Calculated properties

[RPBE//r2SCAN+rVV10] Si(111) surface with each topmost Si atom bonded to one Cl atom, etch step (*Si)3SiCl + MeOH(g) → (*Si)3Si(OCH3) + HCl(g) (MeOH replacing Cl), 1.15 nm² surface cell (remark: not checked against measurements): adsorption energy before reaction (negative if bound) = 0.09 eV, reaction energy (from the separated reactants to the separated products) = 0.20 eV, reaction energy (from the separated reactants to the adsorbed products, before desorption) = 0.27 eV, desorption energy of the gaseous product = -0.07 eV
[r2SCAN+rVV10] α-cristobalite SiO2(101) with 4.9 single Si-OH groups per nm², reaction O-H* + Ta(NMe2)5 → O-Ta(NMe2)4* + HNMe2 (first ligand exchange), 1.63 nm² surface cell (remark: not checked against measurements): adsorption energy before reaction (negative if bound) = -0.93 eV, reaction energy (from the separated reactants to the separated products) = -1.19 eV, reaction energy (from the separated reactants to the separated products, at the best site found) = -1.55 eV, reaction energy (from the separated reactants to the adsorbed products, before desorption) = -1.94 eV, desorption energy of the gaseous product = 0.76 eV